DFT results

Q: What does r2SCAN meta-GGA give for YZrNi2 (space group P21/m, No. 11)?
A: The theoretical density is 6.79 g/cc, the ΔE vs. competing phases is 11 meV/atom, the cohesive energy (E_coh) is 5.18 eV per atom and the density of states at the Fermi energy is 0.68 per eV per atom.